| formula | space group | functional | mean distance from Sb to its nearest neighbour [Å] |
|---|---|---|---|
| BeCdSn2Sb2As2 | Fmm2 | r2SCAN | 2.451 |
| Ba5Sb3P | Cmc2_1 | r2SCAN | 3.181 |